Compound & Case & Theory & Remark & Result \\
\hline
bare TiN(100) surface & reaction NiCp2 → Ni(C5H5)* + C5H5* (NiCp2 = bis(cyclopentadienyl)nickel), 1.16 nm² cell, gas at 10 Pa & transition-state theory on r2SCAN+rVV10 & this method missed its lab check on sticking probabilities; from a constrained structure, not a true saddle; with estimated vibrations & base-10 logarithm of the reverse rate coefficient in s⁻¹ at 250 °C -3.0; base-10 logarithm of the reactive sticking coefficient, 250 °C 0.0 \\
bare W(110) surface & reaction Hf(NMe2)4 → C8H23HfN4* + H* (by C-H scission; Hf(NMe2)4 = tetrakis(dimethylamido)hafnium) at a full inhibitor layer of 1-hexene (bound by BuCHCH2 → C6H11* + ½ H2; 3.4 per nm²), 1.48 nm² cell & r2SCAN+rVV10 & the inhibitors move aside, over an unknown barrier & Bader net atomic charge of the reacting C at the saddle point 0.26 e; Bader net atomic charge of the reacting H at the saddle point -0.23 e \\